We ran ωB97M-V with measured sublimation enthalpies and rev-vdW-DF2's formation energy of the solid on the reaction Ni(EtCp)2(g) + 4 SiH3Cl(g) → NiSi2(s) + 2 cyclo[C(CCH2)CHCHCHCH](g) + 2 SiCl2(g) + 9 H2(g) (remark: this method missed its lab check) and found that its ΔH$_{rxn}$(298 K) is 6.59 eV. When a free-standing HfO$_{2}$ slab (parent phase: monoclinic P21/c, orientation: ($\bar{1}$11), cation layers: 6) (bare, doped with 1 Ca for Hf and 1 O vacancy per 44 Å² cell, dopants in the outermost cation layer) is calculated with LDA on r2SCAN+rVV10 geometries (remark: not checked against measurements), the solution energy (taking up rock-salt CaO and giving off monoclinic HfO2) is -0.642 eV per Ca and the vacuum-level step change ΔΔE_vac (doped minus undoped, dopant side minus opposite side) is -0.88 eV. When a Zn atom (bonded to 4 O; 3.33 Å from the defect) at interstitial H (charge -1; as H on metal; nearest metals Zn at 1.7 Å, Zn at 1.7 Å, In at 2.6 Å, Ga at 3.3 Å and Zn at 3.3 Å) in InGaZnO$_{4}$ in the amorphous phase is calculated with r2SCAN meta-GGA (remark: such values missed their lab check; a learned potential made the glass; usually not the lowest form at this charge), the zinc-67 quadrupolar coupling C_Q is 17.3 MHz and the electric field gradient asymmetry parameter is 0.68. We ran rev-vdW-DF2 on Al$_{3}$Ta(110)-Al surface carrying an atomic N adlayer (1.4 nm² cell) (remark: the surface itself rearranges; lies above a mixture of thinner and denser layers in rev-vdW-DF2) and found that its electron work function at a surface coverage of 4.3 nm⁻² is 4.04 eV and its electron work function at a surface coverage of 6.5 nm⁻² is 4.23 eV. When h-BN-like Al$_{0.75}$Sc$_{0.25}$N with 18.8% Hf and 6.25% compensating vacancies on the cation sublattice, constrained to be planar (stress-free, one quasi-random Al24Sc12Hf9N48 cell) is calculated with HSE06 on r2SCAN+rVV10 geometries (remark: not checked against measurements), the VBM position with the wurtzite VBM as zero, anion-aligned is 0.31 eV and the conduction band edge position relative to the wurtzite conduction band edge, aligned at the anions is -0.08 eV. We ran ωB97M-V//r2SCAN+rVV10 on gaseous AlF2Br (remark: only r2SCAN+rVV10 has a lab check's verdict) and found that its energy change on forming the dimer from two monomers, per dimer is -2.05 eV. We ran r2SCAN+rVV10 on a surface O atom (bonded to 2 Al; accepting an H bond from N; 2.3 Å below the adsorbate-free surface's top heavy atom) beside reacted Hf(NEtMe)4 (turned into C12H33HfN4 (with H from the slab, on O)) on a-Al$_{2}$O$_{3}$ with OH coverage of 7.2 nm⁻² (coverage 0.45 per nm²) (remark: one small patch, and a learned potential made the glass; the surface is metastable, as it has a lower form; other products may be lower) and found that its min. O-Al bond distance is 1.74 Å, its largest bond length d(O–Al) is 1.77 Å and its H-to-acceptor distance in the hydrogen bond received from nitrogen is 1.81 Å. We ran LAK ΔSCF on r2SCAN geometries on a Zn atom (neighbours O at 1.98, 1.99 and 2.23 Å; H at 1.65 Å; nearest metal Ga at 3.10 Å; 1.65 Å from the defect) at interstitial H (charge -1; as H on metal; nearest metals Zn at 1.6 Å, In at 2.0 Å, In at 3.3 Å, Ga at 3.4 Å and In at 3.6 Å) in amorphous multicomponent oxide with In, Ga and Zn cations in a mole ratio of 2:2:1 (remark: not checked against measurements; a learned potential made the glass; usually not the lowest form at this charge; includes a lasting rearrangement of the glass; without the cell's charged background, about 0.2 eV higher per unit of positive charge) and found that its zinc 2p core-level binding energy minus its mean value in the film without defects is 0.31 eV. We ran ωB97M-V//ωB97X-D3(BJ) on the gas-phase DEA pathway of CF$_{3}$OCF$_{3}$ with CF$_{3}$O⁻ as the ionic fragment and CF$_{3}$ as the neutral fragment (parent molecule: bis(trifluoromethyl) ether) (remark: not checked against measurements) and found that its thermodynamic threshold (T = 0 K) is 0.13 eV. We ran r2SCAN+rVV10 on the etch step (*O)3Si(OCH3) + HF(g) → (*O)3SiF + CH3OH(g) (HF replacing OCH3) on SiO$_{2}$(101) surface in the α-cristobalite phase with a silanol number of 4.9 OH/nm² (single silanols) (1.63 nm² cell) and found that its slab valence band maximum (VBM) including surface states, relative to vacuum, before reaction is -7.68 eV, its slab LUMO energy vs. vacuum before the reaction step is -1.42 eV and its outward dipole moment of the cell at the TS relative to the unreacted surface is 0.20 e Å. We ran r2SCAN meta-GGA on an O atom (bonded to 1 In and 2 Ga; 3.11 Å from the defect) at an O vacancy (charge 0; the missing O was bonded to 3 In and 1 Ga; nearest metals Ga at 1.8 Å, In at 1.8 Å, In at 2.2 Å, In at 2.5 Å and Ga at 3.3 Å) in amorphous In-Ga-O with In:Ga = 1:1 (remark: not checked against measurements; a learned potential made the glass; with the core hole its sign may differ) and found that its initial-state O 1s core-level binding energy shift relative to the O average in the defect-free film is 0.30 eV and its O 1s BE shift (initial state only, same atom, defective minus pristine) is -0.06 eV. When the gas-phase dissociative ionization e⁻ + Si(NMe2)3(OH) → Si(NMe2)2(OH) + NMe2⁺ + 2 e⁻ is calculated with PBE0-D3(BJ)//ωB97X-D3(BJ) (remark: not checked against measurements; a ground state's spin is unsure; the ion is taken intact, though it has a lower isomer), the thermodynamic threshold (T = 0 K) is 12.72 eV. When a Ga atom (bonded to 4 O; 3.86 Å from the defect) at an O vacancy (charge 0; the missing O was bonded to 4 Ga; nearest metals Ga at 1.3 Å, Ga at 1.6 Å, Ga at 2.3 Å, Ga at 2.3 Å and Ga at 3.4 Å) in amorphous In-Ga-O with In:Ga = 1:5 is calculated with LAK on r2SCAN geometries (remark: such values missed their lab check; a learned potential made the glass), the ⁷¹Ga QCC (C_Q) is -11.2 MHz. When Ga(NMe2)3 adsorbed on hydroxylated β-Ga2O3(010), with 5.8 terminal OH and 5.8 bridging OH per nm² (coverage 0.73 per nm², reacted: GaC6H19N3 (with H from the surface, on Ga and O)) is calculated with RPBE-D3//r2SCAN+rVV10 (remark: not checked against measurements; counts from the monomer, though the vapour can be largely dimers; other products may be lower), the reactive adsorption energy E$_{ads}$ vs. gas-phase adsorbate (more negative = stronger binding) is -2.36 eV. When gas-phase ligand exchange between SiBr$_{4}$ and AlH$_{3}$ to form SiHBr$_{3}$ and AlH$_{2}$Br is calculated with PW6B95-D3(BJ)//ωB97X-D3(BJ) (remark: not checked against measurements), the enthalpy change at 298 K from the separated reactants to the singlet activated complex of step 1 of 2 is -7.4 kJ/mol. When aqueous [Ru(C3H4N2)(OH)(H2O)4]²⁺ (octahedral, doublet, ligand bound by 1 ring N, protonated at ring N; ligand, in any protonation state: pyrazole) is calculated with B3LYP-D4/C-PCM with 12 explicit outer waters, the average distance between Ru and the coordinating ring N of the ligand is 2.016 Å, the average ruthenium–hydroxide bond distance is 1.970 Å, the average Ru–OH₂ bond length is 2.098 Å, the H-bond count with outer waters (solute as donor) is 8 and the no. of H-bonds accepted from outer H₂O is 3. When an inhibitor layer of (dimethylamino)trimethylsilane (bound by SiMe3(NMe2) + H* → SiC3H9* + C2H7N) on β-Si$_{3}$N$_{4}$(0001) surface terminated with 6.0 OH nm⁻² and 6.0 NH nm⁻² (1.50 nm² cell) is calculated with HSE06-D3(BJ)//r2SCAN+rVV10 (remark: r2SCAN+rVV10 missed its lab check on layers' densities and losses; the slab has a lower form), the saturation packing density, limited by available sites or by a loss of over 0.5 eV in energy gain relative to the first molecule is 2.0 molecules per nm². We ran harmonic transition-state theory on optB88-vdW//rev-vdW-DF2 on the reaction BH3* → BH2* + H* on Ru(0001) precovered with 2.5 acac per nm² (1.59 nm² cell, acac: acetylacetonate) (remark: the same calculation in rev-vdW-DF2 missed its lab check on clean surfaces' barriers) and found that its base-10 logarithm of the forward reaction rate constant in s⁻¹ at 200 °C is 11.0, its base-10 logarithm of the forward reaction rate constant in s⁻¹ at 300 °C is 11.5, its base-10 logarithm of the forward reaction rate constant in s⁻¹ at 400 °C is 11.8 and its log10 of the backward rate constant in site⁻¹ s⁻¹ at 300 °C and unit coverages is 13.1. We ran r2SCAN-D4//ωB97X-D3(BJ) on electron-impact dissociative attachment of CH$_{2}$OH gas forming HOCH and H⁻ (parent molecule: hydroxymethyl radical) (remark: not checked against measurements) and found that its thermodynamic threshold (T = 0 K) is 3.10 eV. We ran r2SCAN meta-GGA on zinc- and zirconium-codoped wurtzite GaN, with 8.33% and 8.33% of cation sites occupied, respectively (stress-free, one quasi-random Ga40Zn4Zr4N48 cell) (remark: not checked against measurements) and found that its c-axis longitudinal speed of sound under open-circuit conditions is 7.54 km/s. When a C atom (bonded to 3 H and Ga; one of 3 alike) of intact adsorbed GaMe3 on AlN(0001) slab with a mixed top termination of 75% Al–NH$_{2}$ and 25% Al–NH$_{3}$ (coverage 1.00 per nm²) is calculated with r2SCAN ΔSCF on r2SCAN+rVV10 geometries (remark: its lab check passed, but had no case like this; the slab has an unscreened polarization field; the slab's own field lowers the top's lines by roughly 0.55 eV against the substrate's), the C 1s binding energy (referenced to the vacuum level of the adsorbate-free surface, calibrated to one measured line) is 287.46 eV. When the etch step (*Si)3SiF + H2O(g) → (*Si)2SiF(OH) + *SiH (H2O breaking the Si-Si back bond) on F-terminated Si(111) (one F per surface Si atom) (1.15 nm² cell) is calculated with rev-vdW-DF2//r2SCAN+rVV10 (remark: r2SCAN+rVV10 missed its lab check on barriers), the E$_{a}$ (from the adsorbed state) is 1.41 eV, the ΔE‡ measured from the separated reactants is 1.19 eV, the activation energy of the reverse reaction is 1.42 eV and the overall activation energy (maximum energy increase from any state to any subsequent state) is 1.41 eV. We ran r2SCAN+rVV10 on o-Hf$_{0.5}$Zr$_{0.5}$O$_{2}$ (Pca2₁, polar) (clamped to the polar phase's (111) plane at -3% biaxial strain, in its own lowest orientation, one quasi-random Hf16Zr16O64 cell) and found that its effective coordination number of hafnium is 6.7, its mean bond length of hafnium atoms is 2.110 Å, its effective coordination number of zirconium is 6.8, its mean bond length of zirconium atoms is 2.123 Å, its effective coordination number of oxygen is 3.4 and its mean bond length of oxygen atoms is 2.115 Å. When the NiAl(110)/O-terminated α-quartz SiO$_{2}$(0001) coincidence interface with Ti substituted on Al sites (one solute atom per 1.74 nm², matched at 15:8 surface cells, rotated by 30°, SiO2 strained by 2.9% and 0.8%) is calculated with r2SCAN meta-GGA (remark: this method missed its lab check; an idealized interface, with no sites tried inside the SiO2; the partner has distorted; the conductor would break within itself first; the fracture surfaces are metastable; the bare oxygen-rich face may have a lower form), the effect of solute on work of separation, per solute atom, Rice-Wang (positive = cohesion-enhancing, negative = embrittling), NiAl-side fracture surface carrying the solute is 0.96 eV and the shift in the work of separation per unit interface area due to segregation, for cleavage leaving the solute on NiAl is 0.09 J/m2.